{"formula": "LaAgZnGe2", "sg": "I-4m2", "xc": "r2SCAN", "interband ε2 averaged over 800–2500 nm": 22}
{"formula": "AlWO4", "sg": "P21/c", "xc": "r2SCAN+U", "valence-band separation Ev1 − Ev2 within the VBM spin channel [eV]": 0.07}
{"formula": "K7CaGd2B15O30", "sg": "R32", "xc": "r2SCAN", "saturation magnetic polarisation Js [T]": 0.21}
{"formula": "HfNb2Sb", "sg": "Cmcm", "xc": "r2SCAN", "imaginary part of the interband dielectric function at 3 eV": 17, "imaginary part of the interband dielectric function at 5 eV": 11}
{"formula": "Sc6Ni16Al7", "sg": "Fm-3m", "xc": "r2SCAN", "Re(ε) at 633 nm": -6.7, "dielectric loss factor ε″ at 633 nm wavelength": 17}
{"formula": "RbWSbO6", "sg": "Ima2", "xc": "r2SCAN", "energy separation between the two highest valence bands [eV]": 0.03}
{"formula": "Mg2Sn2Bi", "sg": "P2_1/m", "xc": "r2SCAN+rVV10", "reflectance at 450 nm [%]": 58, "reflectance at 550 nm [%]": 81, "reflectance at 633 nm [%]": 86, "reflectance at 650 nm [%]": 87}
{"formula": "Hf2ZrCo2", "sg": "P4/mbm", "xc": "r2SCAN", "net magnetic moment μ [μ_B/atom]": 0.00}
{"formula": "CsOsIrP2", "sg": "I-4m2", "xc": "r2SCAN", "E_form [eV/atom]": -0.68}
{"formula": "NiIr2Zn5", "sg": "I4/mmm", "xc": "r2SCAN", "reflectance at 450 nm [%]": 50, "reflectance at 550 nm [%]": 61, "reflectance at 633 nm [%]": 65, "reflectance at 650 nm [%]": 64}
{"formula": "TlBaCeBr6", "sg": "P-31c", "xc": "r2SCAN+U", "net magnetic moment μ [μ_B/atom]": 0.11}
{"formula": "BaHf(PO4)2", "sg": "P-3", "xc": "r2SCAN", "electron effective mass in the ab plane [mₑ]": 1.9, "electron effective mass along [001] [mₑ]": 2.1}
{"formula": "Rb2AgPdF6", "sg": "Fm-3m", "xc": "r2SCAN", "wavelength of the reflectance dip [nm]": 740, "dip reflectivity R_dip [%]": 5}
{"formula": "Y2(CN2)NBr", "sg": "Cmmm", "xc": "r2SCAN", "cell volume per atom [Å^3/atom]": 16.1}
{"formula": "YAlTeO6", "sg": "P-31c", "xc": "r2SCAN", "Bader partial charge averaged over Y sites [e]": 2.37, "Bader partial charge averaged over Al sites [e]": 2.59, "Bader partial charge averaged over Te sites [e]": 3.47, "Bader partial charge averaged over O sites [e]": -1.40}
{"formula": "BSeCl", "sg": "C2/m", "xc": "r2SCAN+rVV10", "EFG Vzz (Cl) [×10²¹ V/m²]": 20.8, "EFG asymmetry (Cl)": 0.66, "magnitude of e²qQ/h at the Cl site [MHz]": 41.2, "highest Cl NQR frequency [MHz]": 22.0}
{"formula": "MgCo5Ga4", "sg": "P4/mmm", "xc": "r2SCAN", "slope of ln(magnetic moment) vs. ln(volume)": 4.03, "bulk modulus B [GPa]": 129}
{"formula": "Cu4O(PO4)2", "sg": "Pnma", "xc": "HSE06", "calculated smallest valence-to-conduction band separation at the same k-point [eV]": 3.62}
{"formula": "CrSiF6", "sg": "P-1", "xc": "r2SCAN+U", "Bader partial charge averaged over Cr sites [e]": 1.67, "Bader partial charge averaged over Si sites [e]": 3.42, "Bader partial charge averaged over F sites [e]": -0.85}
{"formula": "Hf2WAu", "sg": "P4/mmm", "xc": "r2SCAN", "remark": "metallic, and in good metals electrons carry most of the heat", "Pugh's ratio B/G": 2.93, "compressional wave velocity [km/s]": 3.85, "vt [km/s]": 1.86, "average sound speed v_avg [km/s]": 2.09, "Debye temperature θD [K]": 234, "κL,min [W/m-K]": 0.60}
{"formula": "Sr3MgIn3", "sg": "C2/m", "xc": "r2SCAN", "density of states at the Fermi level [per eV per atom]": 0.77}
{"formula": "MgSc2TaN4", "sg": "P2/m", "xc": "r2SCAN", "wavelength of the reflectance dip [nm]": 600, "dip reflectivity R_dip [%]": 9}
{"formula": "Mg2ZrPt3", "sg": "P4/mmm", "xc": "r2SCAN", "calculated SOC-corrected band gap [eV]": 0.00}
{"formula": "Ti5GeSb3", "sg": "P63/mcm", "xc": "r2SCAN", "bulk resistivity times mean free path along the axis where the product is largest [×10⁻¹⁶ Ω m²]": 29.4}